{"compound": "gaseous [Sn(OMe)2]2", "method": "PBE0-D3(BJ)", "dipole moment of the molecule, μ [D]": 0.02, "HOMO energy, E_HOMO [eV]": -6.74, "computed frontier orbital energy gap [eV]": 5.22, "ZPE correction to the electronic energy [kJ/mol]": 436.8, "standard-state entropy at 298 K [J/(mol K)]": 562, "harmonic frequency of the strongest IR band [cm-1]": 1086}
{"compound": "an isolated pair of neutral Ar and Pb atoms", "system": "lowest electronic state found, positive if the Pb end is positive", "method": "scalar-relativistic r2SCAN", "dipole moment function μ(R) at R = 2.2 Å [D]": -2.72, "dipole moment function μ(R) at R = 2.4 Å [D]": -2.12, "dipole moment function μ(R) at R = 2.6 Å [D]": -1.60, "dipole moment function μ(R) at R = 2.8 Å [D]": -1.19, "dipole moment function μ(R) at R = 3 Å [D]": -0.88}
{"compound": "gaseous WO2(OtBu)2", "method": "PBE0-D3(BJ)", "dipole moment of the molecule, μ [D]": 4.67, "HOMO energy, E_HOMO [eV]": -8.36, "computed frontier orbital energy gap [eV]": 7.49, "ZPE correction to the electronic energy [kJ/mol]": 678.3, "standard-state entropy at 298 K [J/(mol K)]": 552, "harmonic frequency of the strongest IR band [cm-1]": 999}
{"compound": "gaseous Co(NH2NH)(tmeda)Cl", "system": "tmeda: tetramethylethylenediamine", "method": "ωB97X-D3(BJ)", "electric dipole magnitude [D]": 6.50}
{"compound": "gaseous SiBr(OMe)3", "system": "name: bromotrimethoxysilane", "method": "ωB97M-V without VV10//ωB97X-D3(BJ)", "permanent dipole moment (PDM) [D]": 0.22}
{"compound": "gaseous Si(NiPr2)(OMe)3", "method": "PBE0-D3(BJ)", "dipole moment of the molecule, μ [D]": 0.88, "HOMO energy, E_HOMO [eV]": -6.26, "computed frontier orbital energy gap [eV]": 6.07, "ZPE correction to the electronic energy [kJ/mol]": 853.0, "standard-state entropy at 298 K [J/(mol K)]": 606, "harmonic frequency of the strongest IR band [cm-1]": 1143}
{"compound": "gaseous IrCp(CO)(PH3)", "system": "name: carbonyl(cyclopentadienyl)(phosphine)iridium", "method": "ωB97M-V without VV10//ωB97X-D3(BJ)", "permanent dipole moment (PDM) [D]": 2.92}
{"compound": "gaseous LaCp3(AsH3)", "method": "PBE0-D3(BJ)", "dipole moment of the molecule, μ [D]": 2.23, "HOMO energy, E_HOMO [eV]": -5.81, "computed frontier orbital energy gap [eV]": 4.99, "ZPE correction to the electronic energy [kJ/mol]": 720.2, "standard-state entropy at 298 K [J/(mol K)]": 584, "harmonic frequency of the strongest IR band [cm-1]": 780}
{"compound": "an isolated pair of neutral N and Cd atoms", "system": "lowest electronic state found, positive if the Cd end is positive", "method": "scalar-relativistic r2SCAN", "dipole moment function μ(R) at R = 1 Å [D]": -0.67, "dipole moment function μ(R) at R = 1.1 Å [D]": 0.12, "dipole moment function μ(R) at R = 1.2 Å [D]": 0.95, "dipole moment function μ(R) at R = 1.3 Å [D]": 1.77, "dipole moment function μ(R) at R = 1.4 Å [D]": 2.50, "dipole moment function μ(R) at R = 1.5 Å [D]": 3.11}
{"compound": "gaseous triplet RuH(NH2)Cl4", "method": "ωB97X-D3(BJ)", "remark": "spin-contaminated; a species has a lower, rearranged form; a species is a high-lying triplet, not what would really form", "electric dipole magnitude [D]": 2.68}
{"compound": "isolated neutral Pd–Ba atom pair", "system": "lowest state found, a positive value means Ba is the positive end of the dipole", "method": "scalar-relativistic r2SCAN", "dipole moment function μ(R) at R = 0.35 Å [D]": 0.65, "dipole moment function μ(R) at R = 0.4 Å [D]": 1.47, "dipole moment function μ(R) at R = 0.45 Å [D]": 3.49, "dipole moment function μ(R) at R = 0.5 Å [D]": 0.84, "dipole moment function μ(R) at R = 0.6 Å [D]": -1.65, "dipole moment function μ(R) at R = 0.7 Å [D]": 2.25}
{"compound": "gaseous HfS", "system": "name: hafnium monosulfide", "method": "ωB97M-V without VV10//ωB97X-D3(BJ)", "permanent dipole moment (PDM) [D]": 4.46}